Relaxed structures from a DFT study of monolayer GaSe on a polar monolayer of CuBiP2Se6; √3×√3 on 1×1 cells, rotated by 30°, the polar layer strained to fit

They can include metastable forms, forms that only their symmetry keeps from distorting, and reference structures, such as a clean host or a free molecule. Many lattices were held, and may come from another functional.

A free-standing sheet (1 Bi, 1 Cu, 2 P and 6 Se atoms), relaxed in r2SCAN+rVV10:
10
Lattice="5.6263 -3.2484 0 5.6263 3.2484 0 0 0 18" pbc="T T F"
Se 5.321 -1.177 7.202
Se 1.946 -0.771 7.202
Se 3.985 1.948 7.202
P 0 0 7.793
Bi 7.502 0 8.689
P 0 0 10.066
Cu 3.751 0 10.281
Se 7.387 -2.123 10.8
Se 9.398 0.962 10.8
Se 5.72 1.161 10.8

A free-standing sheet (1 Bi, 1 Cu, 2 P and 6 Se atoms), relaxed in rev-vdW-DF2:
10
Lattice="5.6741 -3.2759 0 5.6741 3.2759 0 0 0 18" pbc="T T F"
Se 5.325 -1.172 7.202
Se 1.997 -0.749 7.202
Se 4.027 1.921 7.202
P 0 0 7.764
Bi 7.565 0 8.66
P 0 0 10.054
Cu 3.783 0 10.308
Se 7.451 -2.115 10.799
Se 9.454 0.959 10.799
Se 5.791 1.157 10.799

A free-standing sheet (1 Bi, 1 Cu, 6 Ga, 2 P and 12 Se atoms), loosely relaxed in rev-vdW-DF2:
22
Lattice="5.6741 -3.2759 0 5.6741 3.2759 0 0 0 26" pbc="T T F"
Se 5.92 -1.359 6.89
Se 9.565 -0.746 6.89
Se 7.212 2.105 6.89
P 7.565 0 7.446
Bi 3.783 0 8.343
P 7.565 0 9.736
Cu 0 0 10.019
Se 3.663 -2.111 10.489
Se 5.671 0.952 10.489
Se 2.014 1.159 10.489
Se 3.787 -2.184 14.285
Se 1.889 1.088 14.285
Se 5.672 1.096 14.285
Ga 0 0 15.476
Ga 3.783 0 15.47
Ga 7.565 0 15.466
Ga 0 0 17.925
Ga 3.783 0 17.921
Ga 7.565 0 17.918
Se 7.566 -2.182 19.104
Se 5.675 1.09 19.104
Se 9.455 1.092 19.104

A free-standing sheet (1 Bi, 1 Cu, 6 Ga, 2 P and 12 Se atoms), loosely relaxed in rev-vdW-DF2:
22
Lattice="5.6741 -3.2759 0 5.6741 3.2759 0 0 0 26" pbc="T T F"
Se 5.92 -1.357 7.194
Se 9.564 -0.746 7.194
Se 7.213 2.104 7.194
P 7.565 0 7.754
Bi 3.783 0 8.645
P 7.565 0 10.047
Cu 0 0 10.299
Se 3.673 -2.114 10.789
Se 5.668 0.962 10.789
Se 2.007 1.152 10.789
Se 1.887 -1.087 13.982
Se 5.672 -1.099 13.982
Se 3.79 2.185 13.982
Ga 3.78 -2.183 15.169
Ga 1.893 1.093 15.169
Ga 5.674 1.09 15.169
Ga 7.567 -2.181 17.62
Ga 5.676 1.089 17.62
Ga 9.454 1.092 17.62
Se 1.89 -1.09 18.803
Se 5.673 -1.094 18.803
Se 3.785 2.184 18.803

A free-standing sheet (1 Bi, 1 Cu, 6 Ga, 2 P and 12 Se atoms), loosely relaxed in rev-vdW-DF2:
22
Lattice="5.6741 -3.2759 0 5.6741 3.2759 0 0 0 26" pbc="T T F"
Se 5.92 -1.361 7.181
Se 9.566 -0.744 7.181
Se 7.209 2.105 7.181
P 7.565 0 7.733
Bi 3.783 0 8.633
P 7.565 0 10.022
Cu 0 0 10.345
Se 3.659 -2.105 10.779
Se 5.668 0.946 10.779
Se 2.021 1.16 10.779
Se 0 0 13.973
Se 3.783 0 13.988
Se 7.565 0 13.998
Ga 1.89 -1.089 15.171
Ga 5.672 -1.095 15.171
Ga 3.786 2.184 15.171
Ga 1.888 -1.087 17.622
Ga 5.671 -1.098 17.622
Ga 3.789 2.185 17.622
Se 0 0 18.814
Se 3.783 0 18.804
Se 7.565 0 18.796

A free-standing sheet (1 Bi, 1 Cu, 6 Ga, 2 P and 12 Se atoms), loosely relaxed in rev-vdW-DF2:
22
Lattice="5.6741 -3.2759 0 5.6741 3.2759 0 0 0 26" pbc="T T F"
Se 5.921 -1.361 7.161
Se 9.566 -0.744 7.161
Se 7.209 2.105 7.161
P 7.565 0 7.716
Bi 3.783 0 8.611
P 7.565 0 10.004
Cu 0 0 10.326
Se 3.66 -2.105 10.759
Se 5.667 0.946 10.759
Se 2.022 1.159 10.759
Se 0 0 13.988
Se 3.783 0 14.004
Se 7.565 0 14.014
Ga 3.787 -2.184 15.187
Ga 1.889 1.088 15.187
Ga 5.672 1.096 15.187
Ga 3.789 -2.185 17.639
Ga 1.887 1.087 17.639
Ga 5.672 1.098 17.639
Se 0 0 18.831
Se 3.783 0 18.82
Se 7.565 0 18.813

A free-standing sheet (1 Bi, 1 Cu, 6 Ga, 2 P and 12 Se atoms), loosely relaxed in rev-vdW-DF2:
22
Lattice="5.6741 -3.2759 0 5.6741 3.2759 0 0 0 26" pbc="T T F"
Se 5.92 -1.359 6.89
Se 9.565 -0.746 6.89
Se 7.212 2.105 6.89
P 7.565 0 7.447
Bi 3.783 0 8.345
P 7.565 0 9.737
Cu 0 0 10.02
Se 3.663 -2.111 10.49
Se 5.671 0.952 10.49
Se 2.014 1.159 10.49
Se 3.784 -2.184 14.284
Se 1.89 1.091 14.284
Se 5.673 1.093 14.284
Ga 1.892 -1.092 15.47
Ga 5.674 -1.092 15.47
Ga 3.782 2.184 15.47
Ga 1.892 -1.093 17.921
Ga 5.675 -1.091 17.921
Ga 3.782 2.184 17.921
Se 3.783 -2.184 19.103
Se 1.891 1.091 19.103
Se 5.674 1.092 19.103

A free-standing sheet (1 Bi, 1 Cu, 6 Ga, 2 P and 12 Se atoms), relaxed in r2SCAN+rVV10:
22
Lattice="5.6263 -3.2484 0 5.6263 3.2484 0 0 0 26" pbc="T T F"
Se 5.864 -1.304 7.176
Se 9.45 -0.767 7.176
Se 7.191 2.071 7.176
P 7.502 0 7.764
Bi 3.751 0 8.653
P 7.502 0 10.039
Cu 0 0 10.282
Se 7.599 -2.091 10.771
Se 5.642 0.961 10.771
Se 9.264 1.13 10.771
Se 1.87 -1.075 14.052
Se 5.622 -1.092 14.052
Se 3.761 2.167 14.052
Ga 0 0 15.228
Ga 3.751 0 15.213
Ga 7.502 0 15.203
Ga 3.751 0 17.646
Ga 7.502 0 17.639
Ga 0 0 17.656
Se 5.628 -1.079 18.81
Se 9.373 -1.083 18.81
Se 7.504 2.162 18.81

A free-standing sheet (1 Bi, 1 Cu, 6 Ga, 2 P and 12 Se atoms), loosely relaxed in rev-vdW-DF2:
22
Lattice="5.6741 -3.2759 0 5.6741 3.2759 0 0 0 26" pbc="T T F"
Se 3.897 -2.12 7.18
Se 1.89 0.961 7.18
Se 5.561 1.159 7.18
Cu 7.565 0 7.681
P 3.783 0 7.923
Bi 0 0 9.317
P 3.783 0 10.218
Se 9.112 -1.167 10.783
Se 5.782 -0.756 10.783
Se 7.803 1.923 10.783
Se 7.554 -2.186 14.002
Se 5.678 1.103 14.002
Se 9.464 1.083 14.002
Ga 0 0 15.2
Ga 3.783 0 15.174
Ga 7.565 0 15.186
Ga 0 0 17.647
Ga 3.783 0 17.629
Ga 7.565 0 17.637
Se 3.78 -2.18 18.82
Se 1.896 1.092 18.82
Se 5.672 1.088 18.82

A free-standing sheet (1 Bi, 1 Cu, 6 Ga, 2 P and 12 Se atoms), loosely relaxed in rev-vdW-DF2:
22
Lattice="5.6741 -3.2759 0 5.6741 3.2759 0 0 0 26" pbc="T T F"
Se 3.9 -2.12 6.874
Se 1.888 0.959 6.874
Se 5.56 1.162 6.874
Cu 7.565 0 7.369
P 3.783 0 7.617
Bi 0 0 9.013
P 3.783 0 9.909
Se 9.104 -1.173 10.473
Se 5.78 -0.746 10.473
Se 7.812 1.919 10.473
Se 5.675 -1.094 14.297
Se 9.458 -1.091 14.297
Se 7.564 2.184 14.297
Ga 3.782 -2.184 15.483
Ga 1.892 1.092 15.483
Ga 5.674 1.091 15.483
Ga 3.782 -2.183 17.933
Ga 1.892 1.092 17.933
Ga 5.674 1.091 17.933
Se 1.891 -1.092 19.116
Se 5.674 -1.093 19.116
Se 3.783 2.184 19.116

A free-standing sheet (1 Bi, 1 Cu, 6 Ga, 2 P and 12 Se atoms), loosely relaxed in rev-vdW-DF2:
22
Lattice="5.6741 -3.2759 0 5.6741 3.2759 0 0 0 26" pbc="T T F"
Se 3.9 -2.122 7.166
Se 1.887 0.959 7.166
Se 5.561 1.162 7.166
Cu 7.565 0 7.661
P 3.783 0 7.905
Bi 0 0 9.308
P 3.783 0 10.194
Se 9.1 -1.171 10.763
Se 5.783 -0.744 10.763
Se 7.812 1.915 10.763
Se 0 0 13.984
Se 3.783 0 14.028
Se 7.565 0 14.023
Ga 1.882 -1.086 15.197
Ga 5.673 -1.104 15.197
Ga 3.793 2.189 15.197
Ga 5.676 -1.098 17.649
Ga 9.461 -1.087 17.649
Ga 7.559 2.185 17.649
Se 0 0 18.843
Se 3.783 0 18.823
Se 7.565 0 18.828

A free-standing sheet (1 Bi, 1 Cu, 6 Ga, 2 P and 12 Se atoms), loosely relaxed in rev-vdW-DF2:
22
Lattice="5.6741 -3.2759 0 5.6741 3.2759 0 0 0 26" pbc="T T F"
Se 3.9 -2.12 6.872
Se 1.888 0.959 6.872
Se 5.56 1.162 6.872
Cu 7.565 0 7.367
P 3.783 0 7.615
Bi 0 0 9.011
P 3.783 0 9.907
Se 9.104 -1.173 10.471
Se 5.78 -0.745 10.471
Se 7.812 1.919 10.471
Se 5.676 -1.095 14.298
Se 9.458 -1.089 14.298
Se 7.562 2.184 14.298
Ga 0 0 15.489
Ga 3.783 0 15.48
Ga 7.565 0 15.485
Ga 0 0 17.938
Ga 3.783 0 17.932
Ga 7.565 0 17.935
Se 1.893 -1.092 19.118
Se 5.673 -1.09 19.118
Se 3.782 2.182 19.118

A free-standing sheet (1 Bi, 1 Cu, 6 Ga, 2 P and 12 Se atoms), loosely relaxed in rev-vdW-DF2:
22
Lattice="5.6741 -3.2759 0 5.6741 3.2759 0 0 0 26" pbc="T T F"
Se 3.899 -2.12 7.167
Se 1.889 0.959 7.167
Se 5.56 1.16 7.167
Cu 7.565 0 7.66
P 3.783 0 7.91
Bi 0 0 9.304
P 3.783 0 10.202
Se 9.109 -1.17 10.766
Se 5.781 -0.752 10.766
Se 7.807 1.922 10.766
Se 7.561 -2.185 14.015
Se 5.675 1.096 14.015
Se 9.46 1.089 14.015
Ga 1.894 -1.093 15.2
Ga 5.674 -1.09 15.2
Ga 3.781 2.182 15.2
Ga 1.892 -1.092 17.65
Ga 5.673 -1.091 17.65
Ga 3.782 2.183 17.65
Se 7.564 -2.184 18.833
Se 5.675 1.093 18.833
Se 9.457 1.091 18.833

A free-standing sheet (1 Bi, 1 Cu, 6 Ga, 2 P and 12 Se atoms), relaxed in r2SCAN+rVV10:
22
Lattice="5.6263 -3.2484 0 5.6263 3.2484 0 0 0 26" pbc="T T F"
Se 3.846 -2.089 7.161
Se 1.894 0.962 7.161
Se 5.513 1.127 7.161
Cu 7.502 0 7.681
P 3.751 0 7.89
Bi 0 0 9.276
P 3.751 0 10.163
Se 9.064 -1.177 10.755
Se 5.702 -0.764 10.755
Se 7.74 1.941 10.755
Se 0 0 14.044
Se 3.751 0 14.088
Se 7.502 0 14.081
Ga 3.762 -2.172 15.233
Ga 1.864 1.077 15.233
Ga 5.627 1.096 15.233
Ga 7.492 -2.168 17.666
Ga 5.629 1.092 17.666
Ga 9.384 1.076 17.666
Se 0 0 18.845
Se 3.751 0 18.818
Se 7.502 0 18.824

A free-standing sheet (1 Bi, 1 Cu, 6 Ga, 2 P and 12 Se atoms), relaxed in rev-vdW-DF2:
22
Lattice="5.6741 -3.2759 0 5.6741 3.2759 0 0 0 26" pbc="T T F"
Se 5.92 -1.358 7.205
Se 9.564 -0.746 7.205
Se 7.212 2.104 7.205
P 7.565 0 7.764
Bi 3.783 0 8.657
P 7.565 0 10.056
Cu 0 0 10.306
Se 3.673 -2.115 10.799
Se 5.669 0.963 10.799
Se 2.006 1.152 10.799
Se 1.884 -1.082 13.975
Se 5.669 -1.103 13.975
Se 3.795 2.186 13.975
Ga 7.565 0 15.145
Ga 0 0 15.176
Ga 3.783 0 15.157
Ga 0 0 17.623
Ga 3.783 0 17.609
Ga 7.565 0 17.601
Se 5.676 -1.087 18.793
Se 9.451 -1.093 18.793
Se 7.569 2.179 18.793

A free-standing sheet (1 Bi, 1 Cu, 6 Ga, 2 P and 12 Se atoms), relaxed in rev-vdW-DF2:
22
Lattice="5.6741 -3.2759 0 5.6741 3.2759 0 0 0 26" pbc="T T F"
Se 3.9 -2.121 7.18
Se 1.887 0.959 7.18
Se 5.561 1.162 7.18
Cu 7.565 0 7.678
P 3.783 0 7.918
Bi 0 0 9.322
P 3.783 0 10.208
Se 9.1 -1.171 10.776
Se 5.784 -0.744 10.776
Se 7.812 1.915 10.776
Se 0 0 13.968
Se 3.783 0 14.021
Se 7.565 0 14.016
Ga 3.797 -2.191 15.185
Ga 1.878 1.083 15.185
Ga 5.673 1.108 15.185
Ga 7.554 -2.188 17.637
Ga 5.676 1.103 17.637
Ga 9.466 1.084 17.637
Se 0 0 18.839
Se 3.783 0 18.807
Se 7.565 0 18.812

A free-standing sheet (1 Bi, 1 Cu, 2 P and 6 Se atoms), relaxed in optB86b-vdW:
10
Lattice="5.6599 -3.2677 0 5.6599 3.2677 0 0 0 18" pbc="T T F"
Se 5.306 -1.164 7.204
Se 1.998 -0.746 7.204
Se 4.015 1.91 7.204
P 0 0 7.764
Bi 7.547 0 8.665
P 0 0 10.052
Cu 3.773 0 10.267
Se 7.437 -2.11 10.797
Se 9.429 0.96 10.797
Se 5.774 1.15 10.797

A free-standing sheet (1 Bi, 1 Cu, 6 Ga, 2 P and 12 Se atoms), relaxed in optB86b-vdW:
22
Lattice="5.6599 -3.2677 0 5.6599 3.2677 0 0 0 26" pbc="T T F"
Se 5.903 -1.361 7.207
Se 9.547 -0.742 7.207
Se 7.189 2.104 7.207
P 7.547 0 7.765
Bi 3.773 0 8.661
P 7.547 0 10.055
Cu 0 0 10.271
Se 3.668 -2.109 10.798
Se 5.653 0.963 10.798
Se 1.999 1.146 10.798
Se 1.879 -1.08 13.972
Se 5.655 -1.1 13.972
Se 3.785 2.18 13.972
Ga 7.547 0 15.144
Ga 0 0 15.175
Ga 3.773 0 15.156
Ga 0 0 17.616
Ga 3.773 0 17.604
Ga 7.547 0 17.596
Se 5.662 -1.084 18.791
Se 9.428 -1.09 18.791
Se 7.55 2.174 18.791

A free-standing sheet (1 Bi, 1 Cu, 6 Ga, 2 P and 12 Se atoms), relaxed in optB86b-vdW:
22
Lattice="5.6599 -3.2677 0 5.6599 3.2677 0 0 0 26" pbc="T T F"
Se 3.888 -2.119 7.182
Se 1.881 0.96 7.182
Se 5.551 1.159 7.182
Cu 7.547 0 7.719
P 3.773 0 7.921
Bi 0 0 9.318
P 3.773 0 10.209
Se 9.073 -1.163 10.775
Se 5.776 -0.74 10.775
Se 7.791 1.904 10.775
Se 0 0 13.963
Se 3.773 0 14.018
Se 7.547 0 14.016
Ga 3.789 -2.186 15.185
Ga 1.872 1.08 15.185
Ga 5.659 1.106 15.185
Ga 7.535 -2.183 17.632
Ga 5.662 1.102 17.632
Ga 9.443 1.082 17.632
Se 0 0 18.838
Se 3.773 0 18.804
Se 7.547 0 18.809
